Simulation summary

Formula, Symmetry, Theory, Remark, Result
CaNiZn, Imma, PBEsol, -, mean atomic volume 16.7 A^3/atom
Li4Br2IClF4, Amm2, r2SCAN, without LO-TO splitting, ω_max(Γ) 481 cm^-1
RbZnSbI6, P312, PBEsol, doubtful, hole effective mass (harmonic mean over directions) 2.714 mₑ
Ag3In2GaO6, C2/m, LDA, doubtful: it includes the strain energy of another functional's geometry, formation enthalpy -1.37 eV per atom